Calculated properties

crystal  space group  case  functional  remark  net spin moment of the cell [μB]  largest spin moment on one atom [μB]
Nb2SrBa3O9  P-3m1  chromium atom occupying a niobium lattice site, substituted fraction x = 1/4  LDA+U  -  1  1.022
M-type lutetium orthotantalate  -  cadmium atom occupying a tantalum lattice site, 25% Cd substitution  optB86b-vdW  -  3  0.555
MnSr3N3  Cmcm  neutral nitrogen-site vacancy (site 2 of 2), 28-atom supercell  r2SCAN meta-GGA  -  1  2.819
NiAs-type barium monoxide  -  lutetium atom occupying a barium lattice site, 4.17% Lu substitution  r2SCAN meta-GGA  doubtful  0.000  0.000
CrAgRb2Cl6  Fm-3m  neutral silver-site vacancy, 40-atom supercell  DFT (PBEsol)  -  11  2.652
InScS2  R-3m  lead atom occupying an indium lattice site, substituted fraction x = 1/7  HSE06 hybrid DFT  doubtful  0.250  0.052
lanthanum orthovanadate (LaVO4)  I41/a  chlorine atom occupying an oxygen lattice site, 6.25% Cl substitution  r2SCAN meta-GGA  -  1  0.746
YWN3  R3c  neutral Y-on-W antisite, 40-atom cell  r2SCAN meta-GGA  -  3  0.389